First-principles data

With r2SCAN+rVV10, we obtain for GeRuS (space group Pmn2$_1$) a net moment of 0.00 μB/atom.

With r2SCAN meta-GGA, we obtain for AuB$_2$Be$_4$Cu$_9$S$_{20}$Si$_4$ (space group P1) a net moment of 0.00 μB/atom.

With r2SCAN+rVV10, we obtain for BiSb (bismuth antimonide) (space group P6$_3$mc) a net moment of 0.00 μB/atom.

With r2SCAN meta-GGA, we obtain for Li$_2$MoO$_6$Ti (space group R3) a net moment of 0.00 μB/atom.

With r2SCAN+rVV10, we obtain for Ti3Rh3Si2P (space group P-6) (remark: the magnetic order is undecided) a net moment of 0.06 μB/atom.

Calculations on CaO$_4$Ta$_2$ (space group Cmm2) with HSE06 hybrid DFT yield a net moment of 0.00 μB/atom.

With r2SCAN meta-GGA, we obtain for Ca$_4$FNa$_5$O$_{16}$V$_4$ (space group I$\bar{4}$) a net moment of 0.00 μB/atom.

With r2SCAN meta-GGA, we obtain for Co$_3$Ge$_3$Mn$_2$V (space group Pnma) (remark: the magnetic order is undecided) a net moment of 1.14 μB/atom.

With r2SCAN meta-GGA, we obtain for Sr3FeVReO9 (space group P63mc) a net moment of 0.00 μB/atom.

With r2SCAN meta-GGA, we obtain for LiNi2P2 (space group I4/mmm) a net moment of 0.00 μB/atom.

With r2SCAN+rVV10, we obtain for Cl$_5$Hg$_2$Tl (space group P2$_1$/m) a net moment of 0.00 μB/atom.

Calculations on BeRh$_4$Si$_2$ (space group Pnma) with r2SCAN meta-GGA yield a net moment of 0.00 μB/atom.

With r2SCAN+U, we obtain for CrF$_6$Li$_3$ (space group P2$_1$/c) (remark: the magnetic order is undecided) a net moment of 0.30 μB/atom.

With r2SCAN+U, we obtain for Ba$_3$O$_8$Ti$_3$ (space group P$\bar{1}$) a net moment of 0.00 μB/atom.

Calculations on Zr4RhN2 (space group I4/mmm) with DFT (PBEsol) yield a net moment of 0.00 μB/atom.

With r2SCAN meta-GGA, we obtain for Hf$_2$Ir$_2$PtSb$_3$Sc (space group P3m1) a net moment of 0.00 μB/atom.